Calculated properties

Compound & Space group & System & Functional & Remark & Result \\
\hline
near-interfacial O_i defect in an a-SiO2/a-InGaZnO4 stack & - & 4.7 Å into the amorphous InGaZnO4 from interface 1, bonded to 1 In + 1 O + 1 Zn at charge +2, bonded to 1 Ga + 1 In + 1 Zn at charge -2, Fermi level at the VBM of amorphous InGaZnO4, against O2 molecules & r2SCAN & one site in one model; not converged with the cell's size; its depth differs with its charge; not checked against measurements & formation energy for a defect charge of +1 0.63 eV \\
the gas-phase protolysis GaF3 + CH3C(O)OH → Ga(CH3C(O)O)F2 + HF & - & - & transition-state theory with Eckart tunneling on PW6B95-D3(BJ)//ωB97X-D3(BJ) & the same calculation in ωB97M-V missed its lab check on rates; in ωB97M-V at 300 °C it's limited by collisions, so only an upper bound; overstated, as the saddle lies below the reactants & log10 of the high-pressure-limit rate constant (cm³ molecule⁻¹ s⁻¹) at 100 °C -9.5; log10 of the high-pressure-limit rate constant (cm³ molecule⁻¹ s⁻¹) at 200 °C -9.4; log10 of the high-pressure-limit rate constant (cm³ molecule⁻¹ s⁻¹) at 300 °C -9.4; log10 of the high-pressure-limit rate constant (cm³ molecule⁻¹ s⁻¹) at 400 °C -9.5 \\
molybdenum mononitride (MoN) & Pnma & yttrium diffusion via vacancies, replacing molybdenum, paired with a molybdenum vacancy, with b < c < a & r2SCAN & a structure wasn't relaxed in its final electronic state & net Bader charge of the Y atom in the transition state 1.87 e; Y magnetic moment at the saddle point 0.03 μB; defect relaxation volume in the saddle-point configuration 6.8 Å^3; shortest Y–N separation in the transition-state geometry 2.24 Å; shortest Y–Mo separation in the transition-state geometry 2.82 Å \\
vacancy-compensated Er-doped ZrO2 in the antipolar Pbca structure, 6.25% Er on cation sites, 1.56% V_O on O sites & - & ε_xx = ε_yy = +2% referred to the polar phase's (001) plane, this phase's own lowest-energy orientation, one SQS realization, Zr30Er2O63 & r²SCAN+rVV10 & - & mean atomic charge of Er from Bader analysis 2.20 e; mean atomic charge of Zr from Bader analysis 2.69 e; mean atomic charge of O from Bader analysis -1.35 e \\
N_O defect near the interface between amorphous HfO2 and the amorphous In3GaZn2O8 beneath it & - & 2.6 Å deep in a-In3GaZn2O8, measured from interface 1 & HISS & one site in one model; a metastable level in HSE06; includes a wider rearrangement of the stack; the same calculation in HSE06 missed its lab check & E(+2/+1) − E_V, with E_V of amorphous In3GaZn2O8 1.99 eV \\
alpha-quartz silica & - & magnesium at the silicon position adjacent to carbon at the oxygen position, global-minimum configuration found for each charge state & HSE06 & the spin is unsure; the supercell may bias an open shell's anisotropy; not checked against measurements & slope of the defect formation energy versus biaxial strain in the (001) plane (tensile positive) for charge state 0 102 meV/%; strain sensitivity of the defect formation energy under [100] uniaxial tensile stress, signed minimum over orientations (q = 0) -70 meV/%; rate of change of the formation energy with uniaxial-stress tensile strain along [100], q = 0, highest value over orientations 158 meV/% \\
Sr5Zr4O13 in the Ruddlesden-Popper structure & - & mechanically clamped, single domain, 0 K, stress-free Cmc2_1 with a ≤ b along the ideal RP cell & LDA & not checked against measurements & smallest principal component of the static permittivity tensor 23.0; intermediate principal value of the static permittivity tensor 28.5; largest principal static dielectric constant 32.1 \\
bare In0.5Ga0.5As(110) surface & - & recoil ejection of In from the surface, PKA: In, 3 In-As bonds to the surface, depth 0.71 Å below the highest atom, recoil energy 9.646 eV at polar angle 50° from the outward normal, random unblocked azimuth, 1.46 nm² cell, 0 K, single MD trajectory & r²SCAN molecular dynamics & may be off, as the trajectory didn't conserve energy well & force pulling the In atom back toward the surface at 164.8 fs 0.74 eV/Å; force pulling the In atom back toward the surface at 193.19 fs 1.12 eV/Å; force pulling the In atom back toward the surface at 228.95 fs 0.89 eV/Å; force pulling the In atom back toward the surface at 269.92 fs 0.29 eV/Å \\
HF-treated Al2O3(1-102) (alpha phase, bare before treatment, 6.6 molecules adsorbed per nm²) & - & reaction HF(g) → HF(surface, split or whole), 1.22 nm² supercell & rev-vdW-DF2//r²SCAN+rVV10 & not checked against measurements & avg. reaction energy, zero to current coverage -2.03 eV; average reaction energy from 4.1 per nm² to this coverage -1.90 eV \\
Al4Sb3As & P-43m & chromium at the aluminum position, alloy with ordered site occupancies & r²SCAN+rVV10 & - & number of unpaired spins in charge state +1 2; number of unpaired spins in charge state 0 3; number of unpaired spins in charge state -1 4; Cr local moment for q = +1 (PAW sphere) 2.98 μB; Cr local moment for q = 0 (PAW sphere) 3.15 μB; Cr local moment for q = -1 (PAW sphere) 3.39 μB \\
monoclinic gallium oxide & - & oxygen vacancy adjacent to calcium at the gallium position, O site: 3-fold Ga coordination, mean distance 1.91 Å, Ga site: 6-fold O coordination, mean distance 2.00 Å, net moment 1 μB (q = +2) and 0 μB (q = +1), metastable geometry for q = +2 & HSE06 & the host also self-traps holes; from an extrapolated curve; such barriers missed their lab check, and real ones can be far lower & E_b (Marcus), hole capture, q = +1 0.17 eV \\
anatase TiO2 & I41/amd & Ni migration by the interstitial mechanism, path: the lowest for long-range travel, charge +2 & r2SCAN & a rival form or path lies close; the supercell may bias an open shell's anisotropy; not checked against measurements & lowest principal component of the activation elastic dipole tensor, transition state minus the orientation average of the ground state (positive if the crystal expands) -6.2 eV; middle eigenvalue of ΔP = P_saddle − ⟨P_ground state⟩, with ⟨ ⟩ the average over orientations (positive for lattice expansion) 2.3 eV; largest eigenvalue of ΔP_ij = P_ij(saddle) − ⟨P_ij(ground state)⟩ averaged over orientations (positive for lattice expansion) 5.6 eV \\
short-circuited asymmetric capacitor of tetragonal PbTiO3 (001) (P4mm) on SrRuO3(001) with SrO termination, topped by Al(001) & - & 17 cation planes thick, ending in TiO2, cubic perovskite SrRuO3 and fcc Al strained to fit the film, abrupt single-domain model, polarized away from the top interface, reached by spontaneous reversal from the opposite polarity, at the interface that the polarization points toward & r²SCAN+rVV10 & not checked against measurements; an electrode reconstructed; the film reconstructed here & N_contacts/A for Ti(film)–O(electrode) 6.6 per nm²; minimum distance between Ti in the film and O in the electrode 1.80 Å; mean contact distance d(Ti_film–O_electrode) 1.80 Å; N_contacts/A for O(film)–Sr(electrode) 26.6 per nm²; minimum distance between O in the film and Sr in the electrode 3.01 Å; mean contact distance d(O_film–Sr_electrode) 3.01 Å \\
the reaction Ti(CH3)2Cp2* → Ti(CH3)Cp2* + CH3* on Si-terminated C54-TiSi2(111) precovered with 2.8 (Cp) per nm² & - & 1.82 nm² cell & harmonic transition-state theory on rev-vdW-DF2 & this method missed its lab check on clean surfaces' barriers; no saddle, and the path may rise further; may be too fast, as any rise to the separated fragments isn't counted & log10(k_f/s⁻¹) at 200 °C 10.1; log10(k_f/s⁻¹) at 300 °C 10.4; log10(k_f/s⁻¹) at 400 °C 10.7 \\
zinc-blende AlAs & F-43m & Be on Al's site next to Si on Al's site, charge 0, Cs symmetry, local vibrational mode: the highest of 3 & PBEsol at r²SCAN's lattice & - & ω_harm (64-site cell, 1 k-point) 486 1/cm \\
clean Ir(111) surface & - & surface Ir atom (bonded to 9 Ir, and to N of the adsorbate; 0.2 Å above the adsorbate-free surface's top heavy atom; one of 3 alike) beside intact adsorbed Ta(NtBu)(NEt2)3, adsorbate coverage of 0.63 per nm² & RPBE ΔSCF on r²SCAN+rVV10 geometries & its lab check passed, but had no case like this & Ir 4f7/2 core-level binding energy (CLBE, Fermi-level reference, aligned to one measured peak) 60.61 eV; Ir 4f7/2 CLS relative to the substrate component -0.20 eV \\